DFT results

[r²SCAN] GeVSe(001) surface (P4/nmm): E_surf = 0.1 J m-2
[r²SCAN] BaNiSi (barium nickel silicide) (Pnma), (201) facet, spin polarization neglected: E_surf = 0.7 J m-2
[PBE] Th3Sn (Pm-3n), (110) surface: E_surf = 0.9 J m-2
[r2SCAN+rVV10] KNa(N3)2(11-2) surface (C2/m): E_surf = 0.2 J m-2
[r²SCAN] YMgGeCl(01-13) surface (P3m1) (remark: may be polar): E_surf = 0.5 J m-2
[r²SCAN] ZnAl2Rh2O7 (zinc aluminum rhodium oxide) (P-1), (010) facet: E_surf = 1.4 J m-2
[r2SCAN+rVV10] BaZnBiSb (barium zinc bismuth antimonide) (I4/mmm), (116) facet: E_surf = 0.7 J m-2
[PBE] α-Sn(111) surface: E_surf = 0.7 J m-2 [observed: Sn (I41/amd): mean surface energy = 0.685 J/m² (solid-vapour, at the melting point)]
[r2SCAN+rVV10] H-LaBO3(001) surface (P21/m): E_surf = 0.8 J m-2
[rev-vdW-DF2] K2HfI6 (potassium hafnium iodide) (P-3), (10-12) facet (remark: perhaps lowered by a distortion): E_surf = 0.1 J m-2
[r²SCAN] ThCr2Si2-type LaNi2As2(103) surface, spin polarization neglected: E_surf = 0.7 J m-2
[PBE] BaTaN2 (R-3m), (10-14) surface: E_surf = 0.4 J m-2
[r2SCAN+rVV10] Ca-Th-Ir compound CaThIr (F-43m), (111) facet: E_surf = 0.9 J m-2
[r2SCAN+rVV10] Ba3Nb8O13 (Cmmm), (001) surface: E_surf = 1.5 J m-2
[r²SCAN] CrB-type WB(010) surface: E_surf = 2.6 J m-2
[r²SCAN] La-Mg-Ni-Au compound La3Mg3Ni2Au (P-62m), (21-31) facet, spin polarization neglected: E_surf = 1.0 J m-2
[r2SCAN+rVV10] Ba3NPo(211) surface (Pm-3m): E_surf = 0.3 J m-2
[PBE] La2AsTe(110) surface (P4/mmm): E_surf = 0.4 J m-2
[r2SCAN+rVV10] CsIrPtGe3 (cesium iridium platinum germanide) (P3m1), (0001) facet: E_surf = 0.5 J m-2
[r²SCAN] NbAs (niobium arsenide) (I41md), (103) facet: E_surf = 2.0 J m-2
[r2SCAN+rVV10] Zr-Mo-Ru compound ZrMoRu2 (I4/mmm), (101) facet: E_surf = 2.5 J m-2
[PBE] Ni3VS4 (nickel vanadium sulfide) (P-43m), (110) facet, spin polarization neglected: E_surf = 0.5 J m-2
[r2SCAN+rVV10] Hf-Mo compound Hf3Mo (Fm-3m), (311) facet: E_surf = 1.9 J m-2
[r2SCAN+rVV10] Th2SbN2(103) surface (I4/mmm): E_surf = 1.0 J m-2